According to r2SCAN on HSE06 geometries, a Mg-for-Al substitution neighboring a C-for-N substitution (Mg_Al–C_N) in w-aluminium nitride (charge +1, spin 1/2, about C1 symmetry, nucleus: Al with 4 N at 1.87 to 1.99 Å, 3.0 Å from the atom with the most spin) (remark: this charge is never the stable one) has a ²⁷Al nuclear quadrupole coupling constant (NQCC) of 8.79 MHz and a net unpaired spin inside the atomic Voronoi polyhedron of 0.011 electrons.